{"formula": "CaIn2Ir4Sn4", "sg": "I-42m, tetragonal", "xc": "optB88-vdW", "density of states N(E) averaged over approximately EF ± 0.4 eV [states/eV per atom]": 0.238}
{"formula": "AgMgPdSr", "sg": "R3m, rhombohedral", "case": "(11-20) facet, film thickness 9.2 Å", "xc": "DFT-HSE06", "theoretical band gap [eV]": 0.00}
{"formula": "barium thioaluminate", "sg": "P4/nbm, tetragonal", "case": "(100) facet, film thickness 11.5 Å", "xc": "DFT-r2SCAN", "electron affinity (EA) [eV]": 2.50}
{"formula": "MnPd3Pt2", "sg": "C2, monoclinic", "xc": "DFT-r2SCAN", "remark": "not the ground state", "density of states N(E) averaged over approximately EF ± 0.4 eV [states/eV per atom]": 0.944, "spin polarization around the Fermi energy [%]": 4.37, "arithmetic mean of the Voigt and Reuss shear moduli [GPa]": 63.10, "aggregate Young's modulus Y (VRH) [GPa]": 170.9, "highest spin magnetic moment among all atomic sites [Bohr magnetons]": 4.296, "ΔE_mix vs. C2/m MnPt5 and C2/m MnPd5 [meV per atom]": -31.15}